Relaxed structures from a DFT study of Ni on Si's site at the Si core of the 90° Shockley partial in SiC (F-43m)

They can include metastable forms and reference structures, such as a clean host or a free molecule. Learned potentials proposed many of the starting structures, and made any amorphous part.

The defect in the dipole's cell (C288NiSi287, charge +2), relaxed in r2SCAN:
576
Lattice="15.0888 -15.1411 0.0158 16.9147 15.1411 -0.0209 0 0 12.3218" pbc="T T T"
C 12.056 -10.415 0.01
C 17.401 -10.399 0.01
Si 13.837 -9.778 0.009
Si 19.152 -9.745 0.008
C 8.442 -7.883 0.015
C 13.823 -7.882 0.007
C 19.142 -7.875 0.009
Si 15.608 -7.255 0.006
Si 20.91 -7.258 0.009
Si 10.238 -7.242 0.008
C 15.642 -5.364 0.005
C 20.929 -5.386 0.009
Si 22.701 -4.786 0.023
Si 6.615 -4.691 0.005
Si 12.085 -4.717 0.005
Si 17.431 -4.736 0.004
C 22.753 -2.902 0.023
C 27.849 -2.917 0.005
C 12.174 -2.818 0.007
Si 2.88 -2.204 0.001
Si 14.019 -2.202 0.004
C 2.628 -0.313 0.013
C 14.246 -0.313 0.01
C 16.262 2.21 -0.002
C 27.272 2.157 0.003
Si 18.074 2.841 -0.007
Si 29.046 2.829 -0.008
C 18.149 4.732 -0.001
C 23.548 4.68 0.027
C 12.85 4.752 0.003
Si 25.351 5.326 0.003
Si 14.623 5.373 0
Si 19.95 5.353 0.003
C 9.342 7.239 -0.001
C 14.632 7.25 0.004
C 19.969 7.255 0
Si 11.106 7.854 0.019
Si 16.4 7.885 -0.002
Si 21.76 7.886 0.004
C 11.083 9.714 0.047
C 16.365 9.773 -0.007
C 21.743 9.799 -0.007
Si 12.83 10.356 0.004
Si 18.13 10.405 -0.011
Si 10.846 0.499 0.051
Si 23.543 2.753 0.063
Si 24.524 -2.323 0.169
C 25.058 -0.5 0.604
C 26.593 -0.494 1.314
Ni 8.753 0.371 1.3
C 13.06 -12.936 1.544
Si 14.819 -12.295 1.547
C 14.742 -10.406 1.548
C 20.045 -10.382 1.542
Si 16.507 -9.77 1.547
C 11.129 -7.885 1.548
C 16.493 -7.885 1.546
C 21.783 -7.897 1.546
Si 12.929 -7.256 1.548
Si 18.263 -7.252 1.547
C 12.962 -5.351 1.548
C 18.292 -5.372 1.544
C 7.547 -5.301 1.545
Si 20.067 -4.755 1.547
Si 9.355 -4.662 1.524
Si 14.77 -4.733 1.545
C 20.147 -2.872 1.539
C 3.833 -2.819 1.547
C 14.869 -2.838 1.545
C 9.386 -2.702 1.495
Si 5.615 -2.176 1.55
Si 11.293 -2.168 1.53
Si 16.69 -2.208 1.537
C 22.167 -0.384 1.486
C 16.917 -0.321 1.522
Si 3.463 0.348 1.532
Si 13.429 0.346 1.545
Si 18.752 0.309 1.495
Si 30.179 0.312 1.508
C 3.282 2.228 1.532
C 13.613 2.222 1.539
C 18.952 2.197 1.526
C 8.467 2.293 1.498
Si 26.27 2.724 1.55
Si 20.791 2.801 1.531
Si 5.005 2.899 1.505
Si 10.193 2.93 1.535
Si 15.412 2.851 1.537
C 15.485 4.735 1.54
C 20.843 4.707 1.54
C 26.244 4.664 1.537
C 10.216 4.783 1.539
Si 6.71 5.386 1.52
Si 11.987 5.38 1.546
Si 17.271 5.366 1.538
C 22.667 7.249 1.547
C 17.289 7.257 1.539
Si 13.749 7.873 1.546
Si 19.071 7.886 1.538
C 13.716 9.749 1.547
C 19.044 9.784 1.532
Si 15.465 10.395 1.534
Si 20.822 10.42 1.531
C 15.377 12.28 1.521
Si 17.115 12.928 1.518
C 16.902 14.821 1.513
Si 11.131 -9.806 1.551
Si 23.549 -7.294 1.551
Si 7.543 -7.24 1.556
C 23.543 -5.448 1.559
Si 25.293 -4.837 1.624
Si 21.923 -2.274 1.552
Si 26.967 -2.329 1.553
C 5.358 -0.282 1.551
C 11.573 -0.283 1.562
Si 22.653 5.323 1.565
C 11.987 7.24 1.556
C 25.264 -2.995 1.714
C 24.383 2.105 1.654
Si 23.918 0.231 1.866
C 29.286 -0.336 3.007
Si 21.336 0.266 3.015
Si 27.404 0.264 2.96
Si 7.622 2.908 3.046
C 15.729 -12.927 3.085
Si 17.471 -12.281 3.087
C 12.053 -10.423 3.087
C 17.402 -10.403 3.087
Si 13.835 -9.783 3.086
Si 19.153 -9.762 3.084
C 8.441 -7.887 3.095
C 13.824 -7.887 3.086
C 19.136 -7.894 3.085
Si 15.607 -7.257 3.085
Si 20.899 -7.277 3.083
Si 10.234 -7.236 3.086
C 15.644 -5.367 3.083
C 20.905 -5.421 3.085
C 10.251 -5.299 3.077
Si 22.671 -4.846 3.092
Si 6.644 -4.668 3.091
Si 12.076 -4.707 3.086
Si 17.431 -4.737 3.082
C 22.675 -3.021 3.088
C 27.852 -2.902 3.1
C 12.147 -2.8 3.088
C 17.53 -2.85 3.077
C 6.629 -2.705 3.086
Si 2.878 -2.206 3.082
Si 14.008 -2.198 3.083
Si 19.323 -2.226 3.075
Si 8.518 -2.113 3.071
C 2.656 -0.309 3.075
C 14.237 -0.309 3.084
C 19.537 -0.338 3.052
C 8.851 -0.219 3.136
Si 0.831 0.325 3.065
Si 16.079 0.325 3.07
Si 10.758 0.416 3.084
Si 5.91 0.486 3.091
C 16.268 2.21 3.072
C 21.654 2.154 3.093
C 27.247 2.162 3.062
C 5.872 2.297 3.078
C 11.002 2.268 3.083
Si 18.079 2.839 3.069
Si 29.035 2.818 3.058
Si 12.787 2.87 3.084
C 12.844 4.742 3.086
C 18.153 4.732 3.075
C 23.545 4.678 3.126
C 7.591 4.767 3.063
Si 25.351 5.322 3.085
Si 9.347 5.4 3.076
Si 14.62 5.369 3.082
Si 19.953 5.352 3.08
C 9.339 7.248 3.083
C 14.63 7.247 3.084
C 19.974 7.259 3.078
Si 11.11 7.85 3.102
Si 16.399 7.884 3.079
Si 21.768 7.893 3.083
C 11.092 9.7 3.128
C 16.365 9.772 3.074
C 21.759 9.818 3.073
Si 12.83 10.36 3.093
Si 18.128 10.404 3.07
C 18.038 12.297 3.06
Si 14.469 12.916 3.053
Si 23.532 2.753 3.183
Si 24.356 -2.348 3.266
C 23.841 -0.514 3.73
C 22.3 -0.503 4.402
C 26.736 -0.38 4.545
C 13.046 -12.938 4.618
Si 14.812 -12.299 4.623
C 14.738 -10.41 4.627
C 20.043 -10.377 4.629
Si 11.15 -9.785 4.628
Si 16.504 -9.773 4.626
C 11.14 -7.874 4.623
C 16.49 -7.888 4.625
C 21.783 -7.885 4.624
Si 12.934 -7.25 4.624
Si 18.26 -7.255 4.623
Si 23.55 -7.279 4.639
Si 7.542 -7.246 4.637
C 12.967 -5.35 4.619
C 18.287 -5.378 4.623
C 23.546 -5.428 4.644
C 7.545 -5.31 4.633
Si 20.061 -4.768 4.622
Si 9.357 -4.676 4.631
Si 14.773 -4.731 4.621
C 20.133 -2.895 4.619
C 3.823 -2.827 4.621
C 14.874 -2.839 4.616
C 9.38 -2.729 4.64
Si 21.905 -2.33 4.609
Si 26.962 -2.271 4.63
Si 5.597 -2.184 4.62
Si 11.28 -2.154 4.643
Si 16.691 -2.207 4.615
C 5.303 -0.284 4.626
C 11.539 -0.259 4.649
C 16.913 -0.32 4.607
Si 13.417 0.349 4.629
Si 18.729 0.313 4.595
Si 30.158 0.31 4.565
Si 3.45 0.351 4.618
C 3.276 2.23 4.614
C 13.629 2.226 4.619
C 18.939 2.202 4.612
C 8.454 2.346 4.638
Si 20.771 2.815 4.617
Si 26.341 2.804 4.635
Si 4.996 2.905 4.637
Si 15.422 2.851 4.615
Si 10.223 2.957 4.628
C 15.491 4.736 4.62
C 20.836 4.716 4.624
C 26.28 4.709 4.62
C 10.22 4.796 4.62
Si 22.645 5.333 4.647
Si 6.705 5.401 4.605
Si 11.994 5.389 4.631
Si 17.275 5.365 4.617
C 11.991 7.246 4.64
C 17.291 7.256 4.618
C 22.662 7.253 4.629
Si 13.753 7.875 4.627
Si 19.071 7.883 4.618
C 13.721 9.746 4.626
C 19.042 9.781 4.611
Si 15.467 10.399 4.613
Si 20.818 10.413 4.612
C 15.378 12.288 4.599
Si 17.117 12.931 4.598
C 16.904 14.824 4.576
Si 25.303 -4.823 4.683
C 25.28 -2.973 4.738
Si 8.452 0.545 4.684
C 24.558 2.14 4.739
Si 24.988 0.258 4.951
Si 21.507 0.258 6.045
Si 8.318 -2.175 6.142
C 7.777 -0.311 6.13
C 14.271 -0.311 6.147
C 19.62 -0.34 6.098
C 29.37 -0.338 6.122
Si 0.827 0.325 6.148
Si 16.081 0.325 6.143
Si 27.571 0.264 6.078
C 21.685 2.155 6.135
C 7.58 4.81 6.15
C 18.043 12.302 6.142
Si 14.476 12.909 6.14
C 15.72 -12.927 6.163
Si 17.462 -12.281 6.171
C 12.057 -10.415 6.17
C 17.401 -10.399 6.166
Si 13.838 -9.779 6.169
Si 19.15 -9.742 6.164
C 8.443 -7.887 6.177
C 13.824 -7.882 6.166
C 19.141 -7.872 6.162
Si 15.608 -7.254 6.166
Si 20.908 -7.251 6.164
Si 10.24 -7.249 6.165
C 15.642 -5.363 6.164
C 20.928 -5.381 6.166
C 10.269 -5.331 6.153
Si 22.701 -4.783 6.183
Si 6.599 -4.714 6.173
Si 12.087 -4.718 6.159
Si 17.431 -4.735 6.162
C 22.753 -2.9 6.183
C 27.851 -2.913 6.166
C 6.526 -2.815 6.169
C 12.183 -2.819 6.151
C 17.532 -2.845 6.157
Si 2.886 -2.204 6.168
Si 14.026 -2.198 6.155
Si 19.333 -2.223 6.15
C 2.665 -0.309 6.165
Si 6.042 0.378 6.207
C 16.272 2.211 6.155
C 27.272 2.157 6.163
C 5.882 2.262 6.163
C 11.081 2.366 6.164
Si 18.077 2.842 6.152
Si 23.543 2.752 6.224
Si 29.047 2.829 6.152
Si 12.837 2.913 6.165
Si 7.583 2.974 6.163
C 18.151 4.732 6.159
C 23.548 4.679 6.188
C 12.871 4.774 6.168
Si 25.351 5.324 6.164
Si 9.347 5.41 6.161
Si 14.636 5.386 6.163
Si 19.949 5.351 6.163
C 9.342 7.254 6.163
C 14.64 7.26 6.166
C 19.966 7.251 6.161
Si 11.109 7.863 6.183
Si 16.405 7.891 6.159
Si 21.755 7.879 6.166
C 11.085 9.721 6.208
C 16.369 9.778 6.155
C 21.732 9.784 6.156
Si 12.832 10.36 6.165
Si 18.132 10.408 6.152
Si 24.524 -2.322 6.33
Si 10.914 0.527 6.257
C 25.058 -0.499 6.765
Si 8.799 0.526 7.406
C 26.594 -0.492 7.474
C 9.413 -2.749 7.626
C 22.165 -0.383 7.647
C 13.06 -12.935 7.704
Si 14.819 -12.295 7.708
C 14.743 -10.406 7.708
C 20.032 -10.361 7.696
Si 11.132 -9.808 7.712
Si 16.508 -9.77 7.708
C 11.131 -7.888 7.708
C 16.493 -7.884 7.706
C 21.776 -7.871 7.705
Si 12.929 -7.256 7.707
Si 18.263 -7.25 7.706
Si 23.547 -7.282 7.716
Si 7.544 -7.242 7.719
C 12.963 -5.351 7.705
C 18.292 -5.37 7.704
C 23.544 -5.439 7.721
C 7.551 -5.305 7.708
Si 20.067 -4.753 7.707
Si 9.368 -4.68 7.676
Si 14.77 -4.73 7.704
C 20.146 -2.87 7.699
C 3.828 -2.819 7.715
C 14.871 -2.835 7.702
Si 21.922 -2.272 7.713
Si 26.968 -2.327 7.714
Si 5.604 -2.152 7.728
Si 11.331 -2.158 7.679
Si 16.691 -2.205 7.696
C 11.73 -0.292 7.719
C 16.919 -0.318 7.681
Si 3.476 0.346 7.724
Si 13.49 0.336 7.701
Si 18.752 0.31 7.656
Si 30.185 0.313 7.665
C 3.261 2.229 7.692
C 13.647 2.223 7.7
C 18.954 2.198 7.687
C 8.457 2.332 7.659
Si 26.27 2.724 7.711
Si 20.792 2.802 7.692
Si 4.972 2.918 7.689
Si 15.428 2.854 7.699
Si 10.212 2.967 7.698
C 15.496 4.738 7.702
C 20.844 4.707 7.702
C 26.245 4.664 7.699
C 10.223 4.807 7.705
Si 22.653 5.322 7.727
Si 6.691 5.423 7.684
Si 11.996 5.393 7.707
Si 17.277 5.369 7.7
C 22.667 7.248 7.709
C 11.992 7.251 7.718
C 17.292 7.26 7.7
Si 13.753 7.88 7.707
Si 19.072 7.888 7.699
C 13.719 9.754 7.708
C 19.044 9.786 7.695
Si 15.468 10.398 7.696
Si 20.821 10.423 7.695
C 15.38 12.284 7.682
Si 17.118 12.93 7.681
C 16.913 14.823 7.668
Si 25.294 -4.832 7.786
C 5.308 -0.261 7.765
C 24.383 2.106 7.815
C 25.265 -2.991 7.875
Si 23.917 0.231 8.027
C 9.135 -0.287 9.049
Si 27.406 0.265 9.12
C 15.721 -12.927 9.249
C 12.053 -10.422 9.249
C 17.399 -10.402 9.25
Si 13.835 -9.782 9.248
Si 19.149 -9.754 9.248
C 13.824 -7.886 9.247
C 19.134 -7.887 9.248
Si 15.608 -7.256 9.246
Si 20.896 -7.27 9.249
Si 10.237 -7.239 9.247
C 15.643 -5.365 9.245
C 20.904 -5.416 9.25
C 10.258 -5.309 9.236
Si 12.08 -4.709 9.245
Si 17.431 -4.736 9.244
C 22.675 -3.018 9.25
C 12.16 -2.803 9.249
C 17.528 -2.848 9.24
C 6.656 -2.666 9.246
Si 2.872 -2.201 9.247
Si 14.019 -2.194 9.246
Si 19.322 -2.225 9.238
Si 8.605 -2.115 9.192
C 2.638 -0.307 9.249
C 19.534 -0.337 9.216
C 29.289 -0.335 9.166
Si 0.831 0.324 9.231
Si 16.093 0.325 9.241
Si 21.334 0.267 9.178
Si 10.881 0.356 9.236
C 11.021 2.242 9.222
C 16.277 2.211 9.238
C 27.248 2.163 9.223
C 5.822 2.36 9.227
Si 18.084 2.84 9.233
Si 29.036 2.818 9.219
Si 12.795 2.864 9.233
Si 7.568 2.974 9.191
C 12.848 4.739 9.243
C 18.157 4.734 9.238
C 7.579 4.817 9.211
Si 25.352 5.322 9.246
Si 9.343 5.414 9.238
Si 14.622 5.368 9.241
Si 19.956 5.355 9.242
C 14.631 7.247 9.245
C 9.34 7.26 9.246
C 19.978 7.263 9.239
Si 16.399 7.884 9.24
Si 21.772 7.899 9.244
C 16.364 9.771 9.236
C 21.767 9.828 9.234
Si 18.128 10.405 9.233
C 18.034 12.296 9.223
Si 14.47 12.918 9.214
Si 17.465 -12.283 9.254
C 8.443 -7.887 9.257
Si 22.67 -4.842 9.255
Si 6.655 -4.646 9.251
C 27.853 -2.901 9.261
C 14.27 -0.308 9.262
Si 6.021 0.51 9.343
C 21.654 2.155 9.256
Si 23.532 2.754 9.345
C 23.545 4.679 9.288
Si 11.111 7.855 9.263
C 11.094 9.704 9.29
Si 12.83 10.362 9.254
Si 24.356 -2.346 9.428
C 23.841 -0.513 9.891
Si 8.125 0.528 10.339
C 22.299 -0.503 10.564
C 26.737 -0.38 10.705
Si 30.156 0.309 10.728
C 8.433 2.33 10.698
Si 10.181 2.916 10.743
C 16.895 14.823 10.74
C 13.044 -12.938 10.782
Si 14.811 -12.299 10.787
C 14.738 -10.409 10.79
C 20.035 -10.363 10.797
Si 11.15 -9.783 10.791
Si 16.505 -9.773 10.789
C 11.139 -7.872 10.788
C 16.49 -7.887 10.788
C 21.782 -7.884 10.792
Si 18.26 -7.256 10.788
Si 23.549 -7.279 10.802
Si 7.544 -7.239 10.796
Si 12.934 -7.249 10.787
C 18.287 -5.378 10.787
C 23.546 -5.428 10.807
C 7.553 -5.3 10.791
C 12.966 -5.348 10.784
Si 20.061 -4.768 10.787
Si 25.303 -4.823 10.844
Si 9.366 -4.673 10.786
Si 14.772 -4.73 10.785
C 20.132 -2.895 10.782
C 3.825 -2.826 10.78
C 14.872 -2.838 10.785
C 9.414 -2.74 10.785
Si 21.905 -2.329 10.772
Si 26.962 -2.271 10.791
Si 11.295 -2.169 10.804
Si 16.691 -2.207 10.781
Si 5.593 -2.141 10.779
C 5.215 -0.273 10.836
C 11.555 -0.276 10.84
C 16.914 -0.319 10.782
Si 3.446 0.34 10.801
Si 13.433 0.346 10.802
Si 18.73 0.314 10.763
C 3.265 2.229 10.782
C 13.624 2.222 10.781
C 18.94 2.203 10.777
Si 15.42 2.85 10.776
Si 20.772 2.817 10.78
Si 26.341 2.804 10.796
Si 4.982 2.916 10.779
C 15.489 4.734 10.781
C 20.837 4.718 10.786
C 26.281 4.709 10.782
C 10.215 4.771 10.769
Si 22.647 5.336 10.808
Si 6.702 5.4 10.768
Si 11.983 5.376 10.783
Si 17.274 5.365 10.779
C 11.988 7.237 10.798
C 17.29 7.255 10.779
C 22.665 7.258 10.789
Si 13.749 7.869 10.786
Si 19.072 7.885 10.779
C 13.719 9.742 10.787
C 19.044 9.781 10.772
Si 15.465 10.396 10.774
Si 20.821 10.421 10.771
C 15.374 12.286 10.76
Si 17.113 12.93 10.759
C 25.28 -2.973 10.899
C 24.558 2.14 10.9
Si 24.989 0.258 11.112
C 7.97 -0.229 12.04
Si 21.508 0.258 12.207
Si 27.569 0.263 12.24
C 15.719 -12.927 12.33
Si 17.464 -12.281 12.329
C 10.264 -5.319 12.323
C 6.558 -2.773 12.319
C 17.532 -2.847 12.321
Si 19.333 -2.223 12.313
Si 8.368 -2.121 12.261
C 19.623 -0.341 12.262
C 29.367 -0.34 12.284
Si 0.813 0.323 12.316
Si 16.072 0.324 12.316
Si 6.127 0.389 12.315
C 21.686 2.155 12.297
C 5.889 2.258 12.301
C 11.024 2.315 12.306
Si 7.61 2.902 12.274
Si 12.804 2.89 12.315
C 7.592 4.769 12.304
Si 9.348 5.387 12.311
C 18.038 12.297 12.302
Si 14.474 12.907 12.301
